Calculated properties

The (100) face of FeIr2 (space group C2/m) (9.3 Å film) was studied in DFT (LDA) (remark: not the ground state), where its density of states within about 0.2 eV of the Fermi level equals 1.344 states/eV per atom, its spin polarisation near the Fermi level equals 1.81 % and its largest spin moment on one atom equals 2.323 μB. The (001) face of Ge2Si (space group C2) (12.1 Å film, hydrogen-capped) was studied in SG4, where its calculated band gap equals 1.3 eV. Within rVV10, Te-site I (site 6 of 7) in Mo3SeTe7V (space group P3m1) (1 in 21) (remark: doubtful) is found to have a substitution energy of -0.4 eV. Within r2SCAN+SOC, the (001) face of CoLaSr (space group Cmcm) (5.9 Å film) is found to have a density of states within about 0.2 eV of the Fermi level of 1.212 states/eV per atom. Within DFT-r2SCAN, the (001) surface of CuP2 (space group P21/c) (3.4 Å film) is found to have a surface energy of 1.0 J/m2. Nb-site Pd in Mg3Nb6O11 (space group P-3m1) (1 in 12) was studied in DFT (LDA) (remark: doubtful: it includes the strain energy of another functional's geometry), where its substitution energy equals 3.7 eV. Within rMS-RPBEl, a neutral Pd-on-Hg antisite defect in Cl8Hg2PdRb2 (space group C2/m) (26-atom cell, from the pure elements) (remark: doubtful: it includes the strain energy of another functional's geometry) is found to have a formation energy of 0.8 eV. Within SOGGA11, Ga substituting for Co in L12 TaCo3 (space group Pm-3m) (1 in 24) is found to have a density of states within about 0.4 eV of the Fermi level of 1.131 states/eV per atom. Ni substituting for Cu (site 1 of 2) in Pt3Cu4 (space group R3) (1 in 16) was studied in DFT-PBEsol, where its density of states within about 0.4 eV of the Fermi level equals 0.761 states/eV per atom. The (100) surface of Cu2InAlSe4 (space group I-42m) (5.7 Å film) was studied in vdW-DF2, where its electron affinity equals 4.3 eV. Within HISS, the (001) surface of LiBeN (space group P21/c) (9.4 Å film) is found to have an electron affinity of 2.9 eV. CuGeMn2O6 (space group R3) was studied in DFT-r2SCAN, where its formation energy equals -1.7 eV/atom. The (110) face of Nb3Ti4 (space group I4/mmm) (6.9 Å film) was studied in DFT-HSE06, where its calculated band gap equals 0.0 eV. Nb2Mo2O11 (space group R-3m) was studied in r2SCAN+D3(BJ) (remark: doubtful), where its hole mass (harmonic mean over directions) equals 2.190 m_e. Within DFT-HSE06, the (11-20) surface of Ni2AuInSb (space group P3m1) (4.2 Å film) (remark: doubtful) is found to have a density of states within about 0.2 eV of the Fermi level of 0.513 states/eV per atom. The (001) face of Co3Fe4 (space group I4/mmm) (9.8 Å film) was studied in DFT-r2SCAN, where its density of states within about 0.2 eV of the Fermi level equals 0.723 states/eV per atom, its spin polarisation near the Fermi level equals -60.01 % and its largest spin moment on one atom equals 3.270 μB. CdHg3Se3Te (space group R3m) was studied in r2SCAN+D3(BJ), where its calculated gap between filled and empty levels equals 0.000 eV. Within DFT-r2SCAN, Ta2Pd3 (space group I4/mmm) is found to have a lattice constant a of 2.821 Å, a lattice constant c of 19.93 Å, a density of 14.26 g/cm³, a mean distance to the nearest neighbour of 2.786 Å and a shortest distance between two atoms of 2.777 Å. Co2InNi2Sb (space group P-6m2) was studied in TM (remark: not the ground state), where its density of states within about 0.4 eV of the Fermi level equals 0.718 states/eV per atom, its spin polarisation near the Fermi level equals -39.64 % and its largest spin moment on one atom equals 1.306 μB. La-site Y in Ba2LaO6Ru (space group R-3) (1 in 4) was studied in DFT-r2SCAN (remark: not the ground state), where its net spin moment of the cell equals 12 μB and its largest spin moment on one atom equals 1.822 μB. The (010) surface of Sc4SbBi3 (space group P2/c) (8.3 Å film) was studied in TASK, where its work function equals 3.7 eV. Sc3AgZn8 (space group P3m1) was studied in DFT-PBEsol, where its density of states within about 0.4 eV of the Fermi level equals 0.587 states/eV per atom. Pt substituting for Co in ThCoSb (space group F-43m) (1 in 8) was studied in DFT-r2SCAN, where its substitution energy equals -1.1 eV. Within PBEsol+SOC, the (110) face of MnNi2Zn (space group Fm-3m) (4.0 Å film) (remark: doubtful: it includes the strain energy of another functional's geometry) is found to have a surface energy of 1.9 J/m2.